Al₂Ag₂TeSe₃ (C2) by HSE06 hybrid DFT (remark: doubtful: it includes the strain energy of another functional's geometry) → energy relative to the composition-weighted average of AgAlTe₂ and AgAlSe₂ in their I-42d forms 9.675 meV atom⁻¹